With DFT (PBEsol), we obtain for beta-SbO2 (C2/c) (+3% strain applied along the [100] axis) (remark: without LO-TO splitting) an ω_max(Γ) of 754 cm-1.

With PBE+D3(BJ), we obtain for γ-InSe (R3m) (remark: without LO-TO splitting) an ω_max(Γ) of 223 cm-1. Measurements on it find a highest zone-centre phonon of 225 cm⁻¹ (γ (3R), single crystal, A1 nonpolar mode, Raman scattering).